Q: What does r2SCAN give for an In atom (bonded to 6 O; 3.95 Å from the defect) at an O vacancy holding two H (charge +2; as one H on metal and a hydroxyl; the missing O was bonded to 1 In and 3 Zn; nearest metals Zn at 2.0 Å, Zn at 2.3 Å, Zn at 2.4 Å, In at 2.4 Å and Zn at 3.2 Å) in amorphous In-Zn oxide (In:Zn = 1:3) (remark: such values missed their lab check, which had only other elements; a learned potential made the glass)?
A: The ¹¹⁵In C_Q is -127 MHz and the EFG asymmetry parameter η is 0.25.

Task: estimate the ωB97X-D3(BJ) result for gaseous C2F3I (name: trifluoroiodoethylene).
Answer: C-F bond length (min.) 1.316 Å, max. C-F bond distance 1.338 Å, C–C separation 1.323 Å and distance between bonded carbon and iodine atoms 2.052 Å

Task: estimate the HSE06 ΔSCF on r2SCAN+rVV10 geometries result for a Mg atom (bonded to 7 C, and to N of the surface) of intact adsorbed MgCp2 on β-Si₃N₄ (0001) with surface densities of 6.0 nm⁻² for NH₂ and 6.0 nm⁻² for NH (adsorbed at a surface density of 0.67 × 10¹⁴ per cm²) (remark: not checked against measurements; partly dissociated, with a bond stretched by over 18%).
Answer: core-level Mg 2p3/2 binding-energy shift (relative to Mg bonded to 10 C in gaseous MgCp2) -1.91 eV

Q: What does ωB97M-V//ωB97X-D3(BJ) give for the gas-phase ion-pair formation e⁻ + n-C3F7OCF=CF2 → CF2CFOCF2CF2⁺ (rearranged) + CF3⁻ + e⁻ (parent molecule: perfluoro(propyl vinyl ether)) (remark: not checked against measurements)?
A: The thermodynamic threshold (T = 0 K) is 10.17 eV.

Q: What does HSE06 give for LaNi₂Si (R3̄m) (r2SCAN-optimized geometry)?
A: The Sharvin conductance per unit area through the (0001) plane is 0.368 ×10¹⁵ S/m², the Sharvin conductance per unit area through the (101̄0) plane is 0.734 ×10¹⁵ S/m², the Sharvin conductance per unit area through the (112̄0) plane is 0.717 ×10¹⁵ S/m² and the Sharvin conductance per unit area through the (101̄1) plane is 0.734 ×10¹⁵ S/m².

Task: estimate the HSE06 on r2SCAN+rVV10 geometries result for the rutile polymorph of TiO₂ (pseudomorphic (001) layer on IrO₂, P42/mnm symmetry) (remark: not checked against measurements).
Answer: calculated band gap Eg 3.5 eV

Q: What does r2SCAN give for a-In-Ga-Zn-O (In:Ga:Zn = 5:1:3) containing an O_i defect (at a site where it rests at charge 0 as a peroxide ion, with O bonded to Zn at 2.02 Å, Zn at 2.10 Å, In at 2.23 Å, and O bonded to Zn at 2.00 Å, In at 2.31 Å, Fermi level at the conduction band minimum, against ½O2) (remark: a learned potential made the glass; not checked against measurements, and a related check on crystals missed; one site in one model)?
A: The energy of formation for charge state 0 is 0.42 eV and the energy of formation for charge state -2 is -1.01 eV.

Q: What does PBE0-D3(BJ)//ωB97X-D3(BJ) give for the gas-phase dissociative electron attachment e⁻ + WSF → WF⁻ + S (remark: not checked against measurements)?
A: The thermodynamic threshold (T = 0 K) is 4.57 eV.

Q: What does r2SCAN-D4//ωB97X-D3(BJ) give for the exchange reaction In(CH₃)₃(g) + AlH(CH₃)₂(g) → InH(CH₃)₂(g) + Al(CH₃)₃(g) (remark: not checked against measurements)?
A: The ΔrH(298 K) is -27.1 kJ mol⁻¹.

Q: What does RPBE//r2SCAN+rVV10 give for the reaction Si2H6(g) → Si2H5* + H* (dissociative adsorption) at neighbouring atoms of two dimers in one row (bare Ge and bare Ge) on clean Si(001)-(2×1) surface (periodic surface cell, 2.36 nm²) (remark: not checked against measurements)?
A: The adsorption energy before reaction (negative if bound) is 0.16 eV.

Task: estimate the rev-vdW-DF2 on r2SCAN+rVV10 geometries result for the reaction B-N + H2 → B-H + H-N of one molecule with one B-N bond in SiBCN (amorphous, 8 at% H, model formula Si₂₈B₂₄N₅₄C₈H₁₀) (at one 1.46 Å bond selected for its low-energy transition state, attacked B coordinated to 1 N and 2 C, leaving N to 1 B and 2 Si at 98° and 130° to that bond) (remark: barely checked against measurements; the glass is a bond-switching model; this glass's gap and easiest reactions may be those of defects; probably about 0.2 eV too low, to judge by coupled cluster on molecules; the attacked bond doesn't fully break).
Answer: transition-state energy relative to the gas-phase molecule and pristine glass 1.01 eV and reaction barrier measured from the molecule's most stable state beside the bond 1.20 eV

Q: What does HSE06 (partly with r2SCAN force constants) + T-matrix give for substitutional Mo on the C site (Mo_{C}) in 4H-carborundum (4H polytype, hexagonal C site, charge state +2, Mo relaxed off-center, resembling a vacancy-interstitial pair) (remark: not checked against measurements; the defect's scattering is probably a little low; a weak resonance can come from the cell's size; from a small supercell, whose images affect the defect strongly)?
A: The phonon-scattering resonance frequency f_res is 3.3 THz.